First-principles data

Task: estimate the PET-OMat-S (machine-learned potential) result for a neutral Pb vacancy in PbSnSTe (R3m, no. 160) (28-atom cell, from the pure elements).
Answer: E_form 1.05 eV

Task: estimate the optB88-vdW result for the TaNbCN (11-20) surface (R3m, no. 160) (4.7 Å film).
Answer: calculated Eg 0.00 eV

As measured, Sb2Se3 (Pnma) has an electron affinity of 4.15 eV.
Q: What does HSE06 give for a sheet of rhombohedral Sb2Se3 (R-3m) (3 layers)?
A: The E_vac − E_CBM is 4.90 eV.

Task: estimate the r2SCAN result for the ordered PbS0.5Te0.5 (11-20) surface (R-3m, no. 166) (8.7 Å film).
Answer: E_vac − E_CBM 3.48 eV

Task: estimate the r2SCAN result for a neutral Sn vacancy in L21 TiFe2Sn (32-atom cell, from the pure elements) (remark: doubtful: the cells may be in different spin or electronic states, so their differences needn't come from the stated change).
Answer: E_form 1.51 eV

Q: What does PBE give for a neutral Nb vacancy (3-fold site) in Ti2NbAlC2 (P3m1) (48-atom cell, from the pure elements)?
A: The E_form is 4.81 eV.

As measured, SiO2 (amorphous) has a mean surface energy of 0.27 J/m² (surface enthalpy).
Task: estimate the PBEsol result for the (001) surface of alpha-cristobalite SiO2 (P41212) (5.3 Å film).
Answer: E_surf 2.05 J m⁻²

Task: estimate the r2SCAN result for an Au-for-Co substitution in La2FeCoSi2 (P-4m2, no. 115) (1 in 4) (remark: doubtful: the average over energy may be far from the value at the Fermi level itself, and can even change the other way).
Answer: electronic density of states near the Fermi level (within about 0.4 eV) 0.458 states/eV per atom

Q: What does PBE0 give for In3Ga2AlP6 (P3m1)?
A: The calculated max. energy gap near EF is 2.318 eV and the calculated electronic gap between occupied and empty levels is 2.318 eV.

Task: estimate the PBEsol result for the CsRbPtCl6 (110) surface (F-43m, no. 216) (7.4 Å film).
Answer: ionization potential (IP) 6.77 eV

Q: What does LDA give for a neutral Al interstitial in ScAlN2 (R3m) (28-atom cell, from the pure elements) (remark: doubtful: it includes the strain energy of another functional's geometry)?
A: The E_form is 2.83 eV.

Q: What does PBE give for CoNi3Si4 (P21/m, no. 11)?
A: The formation enthalpy is -0.50 eV per atom.

Task: estimate the r²SCAN+rVV10 result for a sheet of zirconium molybdate (P-3m1, no. 164) (2 layers).
Answer: E_vac − E_CBM 5.57 eV

Task: estimate the r2SCAN result for MgGeTi2O6 (R3, no. 146).
Answer: CBM effective mass 2.69 m_0

Q: What does PBE give for the (11-20) surface of MgZnTe2 (P3m1) (4.5 Å film)?
A: The E_surf is 0.20 J m⁻².

Q: What does r²SCAN+D3(BJ) give for a sheet of BiAsSe2Te (R3m) (1 layer) (remark: doubtful)?
A: The E_vac − E_CBM is 4.73 eV.